DFT results

wurtzite BP in P63mc | GGA-PBEsol | calculated widest DOS gap near the Fermi level EF: 0.826 eV | calculated HOMO-LUMO gap: 0.826 eV [measured: BP (adamantine, F-43m): band gap 2.0 eV (300 K)]
tetragonal CrPt6In in P4/mmm, #123, copper replacing chromium, 1 of 4 replaced | GGA-PBEsol | electronic density of states near the Fermi level (within about 0.4 eV): 0.895 states/eV per atom | spin polarisation in the vicinity of the Fermi level: 32.05 % | maximum site-projected spin moment: 2.374 Bohr magnetons